## RuSrBa₂O₆ in I4/m
HISS results
remark: not the ground state
V/N: 15.2 A^3/atom

## InRh₂Zn in Fm3̄m
DFT-PBEsol results
lowest zone-center optical phonon frequency (negative if imaginary): 169.5 1/cm

## CoGe₂ (cobalt digermanide) in Fm3̄m
PBEsol+DMFT results
largest lasting magnetic moment of any d shell in the paramagnetic regime: 0.075 Bohr magnetons
instantaneous d-shell moment (maximum over sites): 1.332 Bohr magnetons
quasiparticle mass renormalization: 1.182

## Tl₂Se₃ (thallium(III) selenide) in C2/c
DFT (r2SCAN) results
mean Tl-site bond distance (CN = 6): 2.875 Å